Relaxed structures from a DFT study of Fe on Zn's site in MgZn3Se4 (P-43m)

They can include metastable forms and reference structures, such as a clean host or a free molecule. Learned potentials proposed many of the starting structures, and made any amorphous part.

A periodic cell (FeMg6Se24Zn17, charge -1, net moment 3 μB), relaxed in HSE06:
48
Lattice="-5.7376 -5.7376 5.7376 -5.7376 5.7376 5.7376 -5.7376 0 -11.4751" pbc="T T T"
Zn -8.605 0.003 -8.558
Se -10.019 -1.478 -7.179
Se -7.218 1.462 -7.204
Mg -5.764 0.017 -5.761
Zn -8.607 2.828 -5.758
Mg -11.455 -5.72 -5.712
Zn -8.61 -2.909 -5.718
Mg -11.496 -0.017 -5.708
Se -9.998 -4.276 -4.272
Se -7.196 -1.464 -4.276
Se -10.016 1.458 -4.259
Fe -11.476 -2.868 -2.87
Zn -5.751 -2.87 -2.871
Zn -2.87 0.004 -2.868
Zn -11.475 2.867 -2.869
Zn -8.615 -0.021 -2.843
Se -7.205 -4.279 -1.466
Se -9.998 -1.461 -1.464
Se -4.274 -1.466 -1.463
Se -12.936 1.459 -1.477
Se -7.188 1.476 -1.471
Se -10.007 4.282 -1.47
Zn -8.613 -2.834 -0.024
Mg -11.459 -0.017 -0.027
Mg -5.74 0.005 0.005
Zn -8.611 2.87 -0.013
Se -10 -4.277 1.448
Se -12.935 -1.479 1.443
Se -7.197 -1.465 1.479
Se -1.472 -1.457 1.471
Se -10.015 1.471 1.463
Se -4.271 1.459 1.466
Se -7.204 4.271 1.465
Zn -11.47 -2.871 2.84
Zn -14.347 0.004 2.82
Zn -5.745 -2.87 2.897
Zn -8.608 0.005 2.868
Zn -5.725 2.868 2.87
Se -7.215 -4.276 4.289
Se -10.021 -1.463 4.258
Se -7.2 1.471 4.274
Se -4.281 4.275 4.277
Mg -11.477 0.004 5.735
Zn -8.604 2.869 5.748
Zn -8.603 -2.832 5.759
Se -7.22 -1.461 7.203
Se -10.028 1.477 7.209
Zn -8.6 -0.018 8.582

A periodic cell (FeMg6Se24Zn17, charge -4), relaxed in HSE06 with forces of up to 0.10 eV/Å left:
48
Lattice="-5.7376 -5.7376 5.7376 -5.7376 5.7376 5.7376 -5.7376 0 -11.4751" pbc="T T T"
Se -7.205 -1.438 -9.959
Zn -8.599 0.013 -8.435
Se -7.07 1.53 -7.314
Se -10.003 -1.553 -7.123
Zn -8.596 2.707 -5.874
Mg -5.773 0.036 -5.791
Mg -11.459 -0.042 -5.693
Zn -8.645 -3.02 -5.643
Se -7.21 -1.451 -4.284
Se -12.808 -1.5 -4.172
Se -9.977 1.439 -4.242
Se -10.098 -4.242 -4.147
Fe -11.471 -2.904 -2.889
Zn -5.787 -2.866 -2.886
Zn -2.854 0.007 -2.872
Zn -11.451 2.847 -2.868
Zn -8.641 -0.059 -2.783
Se -10.095 -1.574 -1.602
Se -4.296 -1.45 -1.489
Se -12.924 1.455 -1.488
Se -7.158 1.477 -1.472
Se -9.98 4.297 -1.471
Zn -8.635 -2.808 -0.126
Mg -11.421 -0.056 -0.109
Mg -17.159 0.013 0.049
Mg -5.733 0.005 0.042
Zn -8.598 2.877 -0.027
Se -12.924 -1.531 1.333
Se -9.983 -4.281 1.425
Se -10.04 1.497 1.431
Se -7.227 -1.477 1.454
Se -4.232 1.456 1.484
Se -7.179 4.262 1.461
Zn -14.342 -0.031 2.703
Zn -11.464 -2.853 2.801
Zn -5.76 -2.872 2.91
Zn -8.593 0.047 2.857
Zn -5.689 2.838 2.89
Se -10.032 -1.447 4.228
Se -12.965 1.414 4.217
Se -7.228 -4.303 4.318
Se -7.187 1.489 4.304
Mg -11.468 0.015 5.71
Zn -8.554 -2.761 5.82
Zn -8.589 2.916 5.756
Se -10.031 1.494 7.175
Zn -8.575 -0.042 8.523
Se -10 -1.472 9.999

A periodic cell (FeMg6Se24Zn17, charge -4, net moment 2 μB), relaxed in HSE06:
48
Lattice="-5.7376 -5.7376 5.7376 -5.7376 5.7376 5.7376 -5.7376 0 -11.4751" pbc="T T T"
Se -7.24 -1.368 -9.951
Zn -8.643 0.026 -8.495
Se -10.038 -1.538 -7.172
Se -7.196 1.483 -7.188
Se -9.996 4.255 -7.194
Zn -8.579 -2.971 -5.759
Zn -8.631 2.791 -5.752
Mg -11.441 0.038 -5.747
Mg -5.754 0.023 -5.739
Mg -11.458 5.724 -5.71
Se -10.008 -4.299 -4.278
Se -7.216 -1.49 -4.332
Se -9.994 1.449 -4.211
Fe -11.47 -2.879 -2.885
Zn -5.761 -2.861 -2.903
Zn -5.755 2.856 -2.874
Zn -11.447 2.953 -2.873
Zn -8.587 -0.073 -2.831
Zn -2.865 0.056 -2.849
Se -12.933 1.425 -1.576
Se -10.033 -1.493 -1.451
Se -4.307 -1.431 -1.49
Se -7.19 1.453 -1.442
Se -9.952 4.31 -1.413
Zn -8.572 -2.91 -0.091
Mg -11.495 0.003 -0.054
Mg -5.759 -0.011 0.047
Zn -8.55 2.872 0.049
Se -7.168 -1.593 1.411
Se -12.94 -1.499 1.4
Se -10.072 1.494 1.419
Se -10.001 -4.258 1.452
Se -4.262 1.463 1.475
Se -7.178 4.304 1.541
Zn -5.706 -2.945 2.827
Zn -14.345 -0.036 2.785
Zn -8.499 0.058 2.788
Zn -5.721 2.838 2.884
Se -9.995 -1.459 4.205
Se -12.914 1.382 4.198
Se -7.19 -4.263 4.318
Se -7.189 1.552 4.344
Zn -8.623 -2.815 5.741
Mg -11.486 -0.067 5.698
Zn -8.616 2.943 5.782
Se -7.141 -1.476 7.141
Se -10.005 1.382 7.152
Zn -8.574 -0.091 8.519

A periodic cell (FeMg6Se24Zn17, charge -4, net moment 2 μB), relaxed in HSE06:
48
Lattice="-5.7376 -5.7376 5.7376 -5.7376 5.7376 5.7376 -5.7376 0 -11.4751" pbc="T T T"
Zn -8.613 -0.007 -8.525
Se -10.03 -1.502 -7.157
Se -7.183 1.469 -7.216
Se -9.995 4.261 -7.162
Zn -8.613 2.769 -5.752
Mg -11.462 -5.72 -5.723
Zn -8.603 -2.964 -5.742
Mg -11.464 0.022 -5.718
Mg -5.75 0.03 -5.737
Se -10.014 -4.277 -4.263
Se -12.915 -1.45 -4.282
Se -7.206 -1.501 -4.324
Se -10 1.436 -4.213
Fe -11.47 -2.87 -2.881
Zn -5.767 -2.882 -2.885
Zn -2.864 0.07 -2.85
Zn -11.481 2.9 -2.877
Zn -5.752 2.865 -2.861
Zn -8.587 -0.075 -2.832
Se -7.222 -4.312 -1.49
Se -4.295 -1.445 -1.5
Se -12.948 1.428 -1.523
Se -7.188 1.437 -1.461
Se -10.007 4.317 -1.459
Se -10.045 -1.466 -1.443
Zn -8.593 -2.833 -0.048
Mg -11.484 0.015 -0.011
Mg -5.728 -0.008 0.008
Zn -8.567 2.907 -0.014
Se -10.01 -4.228 1.446
Se -12.937 -1.499 1.418
Se -10.026 1.504 1.43
Se -7.19 -1.475 1.468
Se -1.498 -1.424 1.456
Se -4.265 1.428 1.502
Se -7.192 4.302 1.521
Zn -14.343 -0.018 2.8
Zn -5.731 -2.885 2.866
Zn -8.611 0.039 2.863
Zn -5.702 2.873 2.886
Se -7.2 -4.224 4.328
Se -10.024 -1.466 4.268
Se -7.178 1.496 4.292
Mg -11.502 -0.022 5.73
Zn -8.626 2.896 5.725
Zn -8.634 -2.825 5.797
Se -10.03 1.452 7.171
Zn -8.631 -0.047 8.554

A periodic cell (FeMg6Se24Zn17, charge +1, net moment 5 μB), relaxed in DD-RSH-CAM:
48
Lattice="-5.7376 -5.7376 5.7376 -5.7376 5.7376 5.7376 -5.7376 0 -11.4751" pbc="T T T"
Se -7.188 1.481 -7.217
Zn -8.581 -2.829 -5.765
Mg -5.709 -0.002 -5.729
Zn -8.636 2.909 -5.711
Se -10.029 -4.255 -4.256
Se -12.928 -1.481 -4.256
Se -7.186 -1.456 -4.287
Se -10.018 1.457 -4.286
Se -12.931 4.269 -4.279
Fe -11.478 -2.868 -2.867
Zn -8.575 0.026 -2.905
Zn -2.87 -0.009 -2.869
Zn -11.476 2.867 -2.869
Zn -5.741 2.866 -2.851
Zn -14.377 0.027 -2.833
Se -7.188 -4.269 -1.467
Se -10.027 -1.48 -1.48
Se -4.277 -1.461 -1.458
Se -12.934 1.458 -1.451
Se -7.204 1.451 -1.455
Se -10.023 4.27 -1.458
Zn -8.579 -2.908 0.031
Mg -11.49 0.006 0.018
Mg -5.735 -0.006 -0.004
Mg -0.032 -0.001 -0.006
Zn -8.606 2.865 0.007
Se -10.022 -4.272 1.472
Se -12.939 -1.455 1.468
Se -7.2 -1.459 1.451
Se -10.011 1.447 1.452
Se -4.291 1.469 1.466
Se -7.201 4.276 1.459
Zn -2.892 -0.02 2.821
Zn -5.735 -2.872 2.851
Zn -14.324 -0.02 2.915
Zn -8.607 -0.007 2.868
Zn -11.453 2.867 2.861
Zn -5.762 2.866 2.875
Se -7.192 -4.273 4.264
Se -10.016 -1.457 4.288
Se -4.276 -1.453 4.271
Se -7.204 1.446 4.285
Se -4.293 4.284 4.286
Zn -8.637 -2.909 5.704
Mg -11.483 -0.005 5.742
Mg -5.727 0.005 5.722
Zn -8.609 2.864 5.729
Se -10.01 1.451 7.192

A periodic cell (FeMg6Se24Zn17, net moment 4 μB), relaxed in DD-RSH-CAM with forces of up to 0.12 eV/Å left:
48
Lattice="-5.7376 -5.7376 5.7376 -5.7376 5.7376 5.7376 -5.7376 0 -11.4751" pbc="T T T"
Se -7.242 1.435 -7.172
Zn -8.586 -2.869 -5.751
Mg -5.736 0.002 -5.741
Zn -8.631 2.869 -5.726
Se -9.974 -4.302 -4.302
Se -7.187 -1.458 -4.282
Se -10.026 1.453 -4.269
Fe -11.477 -2.867 -2.868
Zn -8.586 0.011 -2.873
Zn -2.87 -0.005 -2.868
Zn -11.476 2.873 -2.869
Se -7.19 -4.283 -1.459
Se -4.28 -1.459 -1.458
Se -12.926 1.453 -1.468
Se -7.19 1.47 -1.461
Se -10.012 4.28 -1.46
Se -9.973 -1.434 -1.435
Zn -8.585 -2.873 0.011
Mg -11.469 0.002 0.003
Mg -5.743 -0.002 -0.003
Mg -0.005 0.003 0.005
Zn -8.607 2.868 0
Se -12.928 -1.47 1.45
Se -10.009 -4.281 1.454
Se -7.19 -1.457 1.468
Se -1.466 -1.458 1.46
Se -10.015 1.461 1.461
Se -4.289 1.454 1.459
Se -7.199 4.278 1.459
Zn -11.469 -2.873 2.861
Zn -5.744 -2.873 2.876
Zn -14.324 -0.015 2.867
Zn -8.608 0 2.868
Zn -2.891 -0.015 2.87
Zn -11.473 2.867 2.867
Zn -5.742 2.867 2.87
Se -7.205 -4.28 4.283
Se -10.025 -1.455 4.271
Se -4.289 -1.469 4.289
Se -7.201 1.46 4.277
Se -4.291 4.281 4.282
Zn -8.631 -2.873 5.725
Mg -11.475 -0.002 5.742
Mg -5.747 0.002 5.737
Zn -8.608 2.868 5.736
Se -7.244 -1.435 7.173
Se -10.025 1.469 7.197
Zn -8.628 0.012 8.61

A periodic cell (FeMg6Se24Zn17, charge -1, net moment 3 μB), relaxed in DD-RSH-CAM:
48
Lattice="-5.7376 -5.7376 5.7376 -5.7376 5.7376 5.7376 -5.7376 0 -11.4751" pbc="T T T"
Zn -8.607 0.002 -8.561
Se -10.026 -1.472 -7.174
Se -7.222 1.442 -7.185
Mg -5.762 0.012 -5.756
Zn -8.608 2.83 -5.755
Mg -11.456 -5.725 -5.717
Zn -8.608 -2.907 -5.721
Mg -11.497 -0.011 -5.714
Se -9.994 -4.296 -4.291
Se -7.191 -1.46 -4.279
Se -10.023 1.454 -4.265
Fe -11.476 -2.866 -2.87
Zn -5.751 -2.87 -2.869
Zn -2.87 0.003 -2.868
Zn -11.475 2.869 -2.869
Zn -8.612 -0.015 -2.845
Se -7.199 -4.287 -1.459
Se -4.28 -1.461 -1.457
Se -12.929 1.455 -1.471
Se -7.18 1.471 -1.464
Se -10.011 4.286 -1.462
Se -9.991 -1.441 -1.444
Zn -8.61 -2.836 -0.02
Mg -11.458 -0.012 -0.022
Mg -5.74 0.004 0.005
Zn -8.61 2.869 -0.012
Se -10.004 -4.285 1.444
Se -12.928 -1.473 1.438
Se -7.189 -1.459 1.474
Se -1.467 -1.453 1.463
Se -10.019 1.468 1.461
Se -4.277 1.452 1.459
Se -7.198 4.276 1.458
Zn -11.469 -2.873 2.839
Zn -14.345 0.003 2.822
Zn -5.746 -2.871 2.898
Zn -8.608 0.005 2.868
Zn -5.725 2.867 2.868
Se -7.211 -4.284 4.293
Se -10.029 -1.457 4.263
Se -7.196 1.467 4.276
Se -4.287 4.279 4.28
Mg -11.477 0.003 5.736
Zn -8.604 2.868 5.748
Zn -8.606 -2.834 5.755
Se -7.227 -1.441 7.183
Se -10.036 1.472 7.202
Zn -8.603 -0.012 8.583

A periodic cell (FeMg6Se24Zn17, charge -4), relaxed in DD-RSH-CAM with forces of up to 0.15 eV/Å left:
48
Lattice="-5.7376 -5.7376 5.7376 -5.7376 5.7376 5.7376 -5.7376 0 -11.4751" pbc="T T T"
Zn -8.529 0.019 -8.649
Se -7.079 1.577 -7.396
Mg -5.756 0.044 -5.882
Zn -8.524 2.818 -5.828
Mg -11.35 5.709 -5.573
Mg -11.329 -0.341 -5.513
Zn -9.487 -2.31 -4.874
Se -7.175 -1.352 -4.346
Se -10.009 1.488 -4.322
Se -9.793 -4.674 -4.003
Fe -11.288 -2.783 -3.223
Zn -5.661 2.767 -2.972
Zn -8.659 -0.038 -2.89
Zn -11.679 2.689 -2.879
Zn -2.739 0.022 -2.819
Se -7.081 -3.949 -1.515
Se -4.2 -1.424 -1.47
Se -7.127 1.395 -1.525
Se -10.09 -1.401 -1.447
Se -13.156 1.438 -1.436
Se -10.322 4.051 -1.436
Zn -7.964 3.582 -0.657
Zn -8.609 -2.742 -0.063
Mg -5.761 -0.066 -0.019
Mg -11.515 0.146 -0.034
Se -12.794 -1.568 1.328
Se -9.877 -4.358 1.364
Se -4.323 1.417 1.437
Se -9.92 1.526 1.378
Se -7.233 -1.424 1.509
Se -7.115 4.202 1.658
Zn -11.352 2.99 2.679
Zn -5.703 -2.869 2.813
Zn -8.68 0.089 2.876
Zn -5.758 2.715 3.014
Zn -13.884 -0.412 3.334
Se -4.221 -1.457 4.118
Se -10.009 -1.512 4.218
Se -4.327 4.213 4.325
Se -7.086 -4.266 4.373
Se -7.145 1.266 4.435
Mg -11.779 -0.145 5.497
Zn -8.656 -2.883 5.726
Zn -8.658 2.752 5.712
Se -10.185 1.347 7.067
Se -7.256 4.21 7.114
Se -7.421 -1.479 7.248
Zn -8.755 0.028 8.628

A periodic cell (FeMg6Se24Zn17, charge -4, net moment 4 μB), relaxed in DD-RSH-CAM:
48
Lattice="-5.7376 -5.7376 5.7376 -5.7376 5.7376 5.7376 -5.7376 0 -11.4751" pbc="T T T"
Se -7.163 1.511 -7.332
Mg -5.753 0.023 -5.856
Zn -8.561 2.829 -5.781
Mg -11.284 -0.369 -5.542
Zn -9.438 -2.314 -4.94
Se -7.144 -1.369 -4.313
Se -10.034 1.492 -4.306
Se -9.778 -4.716 -3.975
Fe -11.284 -2.808 -3.185
Zn -5.66 2.761 -2.982
Zn -8.656 -0.037 -2.912
Zn -11.697 2.694 -2.864
Zn -2.736 0.024 -2.812
Se -7.079 -3.945 -1.505
Se -7.131 1.401 -1.537
Se -10.066 -1.364 -1.4
Se -4.183 -1.418 -1.448
Se -13.17 1.441 -1.419
Se -10.328 4.029 -1.413
Zn -7.964 3.59 -0.667
Zn -8.598 -2.748 -0.045
Mg -5.767 -0.057 -0.024
Mg -11.513 0.174 -0.01
Mg -17.078 -0.032 0.149
Se -12.785 -1.569 1.322
Se -9.872 -4.361 1.364
Se -4.321 1.445 1.409
Se -9.911 1.533 1.398
Se -7.238 -1.414 1.506
Se -7.119 4.207 1.656
Zn -11.328 2.989 2.712
Zn -5.717 -2.875 2.783
Zn -2.817 0.012 2.771
Zn -8.673 0.088 2.88
Zn -5.755 2.718 3.007
Zn -13.898 -0.408 3.327
Se -4.231 -1.457 4.037
Se -10.02 -1.507 4.201
Se -4.318 4.211 4.316
Se -7.083 -4.257 4.378
Se -7.131 1.265 4.427
Mg -11.788 -0.151 5.49
Zn -8.662 -2.862 5.703
Zn -8.642 2.743 5.713
Se -10.192 1.347 7.051
Se -7.238 4.211 7.104
Se -7.444 -1.439 7.229
Zn -8.772 0.05 8.628

A periodic cell (FeMg6Se24Zn17, charge -4, net moment 2 μB), relaxed in DD-RSH-CAM:
48
Lattice="-5.7376 -5.7376 5.7376 -5.7376 5.7376 5.7376 -5.7376 0 -11.4751" pbc="T T T"
Zn -8.646 0.033 -8.481
Se -10.01 -1.505 -7.156
Se -7.148 1.43 -7.187
Zn -8.505 -2.987 -5.848
Mg -5.71 0.015 -5.71
Zn -8.558 2.814 -5.722
Mg -11.341 5.619 -5.555
Se -10 1.32 -4.361
Se -9.899 -4.247 -4.297
Se -7.157 -1.521 -4.31
Zn -11.133 3.308 -3.336
Fe -11.494 -2.848 -2.96
Zn -8.636 -0.092 -2.896
Zn -14.237 -0.032 -2.922
Zn -5.535 2.71 -2.686
Zn -3.559 0.784 -2.031
Se -12.78 1.531 -1.66
Se -7.263 -4.348 -1.474
Se -4.36 -1.63 -1.513
Se -10.021 -1.467 -1.469
Se -7.299 1.45 -1.483
Se -15.653 -1.445 -1.432
Se -9.965 4.272 -1.35
Mg -11.54 -0.026 -0.093
Mg -5.531 0.187 -0.137
Zn -8.549 -2.781 -0.048
Zn -8.527 2.895 0.105
Se -9.926 -4.242 1.36
Se -7.088 -1.371 1.393
Se -1.723 -1.389 1.375
Se -10.029 1.398 1.389
Se -12.844 -1.548 1.481
Se -7.287 4.345 1.588
Se -4.387 1.483 1.708
Zn -5.721 -2.845 2.846
Zn -14.403 -0.132 2.762
Zn -8.552 0.039 2.821
Zn -11.513 2.721 2.85
Zn -5.8 3.019 2.948
Se -6.915 -4.328 4.329
Se -10.024 -1.286 4.264
Se -7.173 1.453 4.317
Zn -8.895 -3.185 5.528
Zn -8.728 2.773 5.7
Mg -5.83 -0.152 5.787
Mg -11.581 -0.033 5.804
Se -7.384 -1.595 7.068
Se -10.053 1.402 7.218
